- NiAl in Pm-3m, O trapped at a vacancy of Al, O next to 4 Al and 1 Ni, one Ni atom moved from its own site to a site of Al: PBEsol on rescaled r²SCAN geometries (remark: not checked against measurements; the lone vacancy reconstructs, with one Ni atom moved from its own site to a site of Al) binding energy of interstitial O to the vacancy (positive if they attract, without zero-point energy) 1.49 eV, binding energy of interstitial O to the vacancy (positive if they attract, with zero-point energy from r2SCAN) 1.52 eV
- antipolar o-ZrO2 (Pbca) with 6.25% Sc cation substitution compensated by 1.56% vacancies on the O sublattice, in-plane lattice fixed to the polar phase's (111) plane at -2% biaxial strain, most stable orientation of this phase, one Zr30Sc2O63 special quasirandom structure: r²SCAN+rVV10 (remark: not checked against measurements) energy relative to the polar Pca21 film -15.2 meV per formula unit